Simulation summary

At the HSE06 + SOC level, hole carriers in orthorhombic CuAlHfS4 (Imma) shows a (S²σ/τ)_max at T = 300 K of 14 ×10¹⁰ W/(m K² s), a (S²σ/τ)_max at T = 600 K of 37 ×10¹⁰ W/(m K² s) and a (S²σ/τ)_max at T = 900 K of 58 ×10¹⁰ W/(m K² s).
At the r2SCAN with HSE06 band edges level, interstitial O in LaV2O6(IO3) (Pbcm) shows an unpaired-spin count for q = +1 of 1.
According to r2SCAN + SOC, tetragonal CaFe2Si2 (I4/mmm) has a magnetic anisotropy energy density of 0.29 MJ/m³ and a magnetocrystalline energy of 0.071 meV per magnetic atom.
According to r2SCAN with HSE06 band edges, Cl substituting for O (ClO) in orthorhombic BaSr2O3 (Immm) (Wyckoff position 4j (0.5, 0, 0.18), chemical potential limit giving the lowest defect formation energy) (remark: further charges may be stable) has a midgap formation energy of 0.09 eV.
According to r2SCAN + SOC, monoclinic MnFeTe4 (P2/m) has a Mn orbital moment for magnetization along [1 0 −0.15] of 0.061 Bohr magnetons and a Fe orbital moment for magnetization along [1 0 −0.15] of 0.117 Bohr magnetons.
At the r2SCAN with HSE06 band edges level, F substituting for O (FO) in OII-hafnia (Wyckoff position 4c at (0.48, 0.25, 0.84), growth conditions giving the defect its lowest formation energy) (remark: further charges may be stable) shows a midgap formation energy of -1.39 eV.
At the r2SCAN level, monoclinic Ba2Sr7Ca2 (C2/m) shows a ρλ along the worst axis of 272 ×10⁻¹⁶ Ω m².
According to r2SCAN+rVV10, monoclinic Ag2TeSe2 (C2/m) has a luminous transmittance of a 10 nm thick film of 35 %.